r2SCAN + SOC run on La2CrGa6 (Fm-3m, No. 225) finished: μ_orb of Cr (spins ∥ [1 1 −1]) = -0.017 μB
r²SCAN run on TbIrSi3 (I4mm), 193Ir Mössbauer spectrum finished: nuclear quadrupole splitting of Ir = -1.51 mm/s, iridium electric field gradient (V_zz) = -9.76 ×10²¹ V/m², asymmetry parameter of the electric field gradient at Ir = 0.00
r2SCAN + SOC run on NbWFe4 (P-3m1, No. 164) finished: orbital magnetic moment of niobium with spins along the a axis = -0.014 μB, orbital magnetic moment of tungsten with spins along the a axis = -0.081 μB
DD-RSH-CAM run on TlTaS3 (Pnma, No. 62), W_Ta defect finished: (+/0) defect level above the top of the valence band = 0.61 eV, donor ionization energy (+/0) = 0.55 eV, acceptor ionization energy (0/−) = 1.03 eV, (0/−) defect level below the bottom of the conduction band = 0.12 eV